First-principles data

the Al(CH3)3 + RuCl4 → Al(CH3)3Cl + RuCl3 reaction with all species adsorbed on Al-terminated RuAl(100) was studied in r2SCAN+rVV10//rev-vdW-DF2 (remark: this method puts whole depositions too far uphill; an adsorbate has partly split; a bond is so stretched that an adsorbate may be little more than its pieces), where its energy change of the surface reaction, each species adsorbed on its own equals 0.04 eV.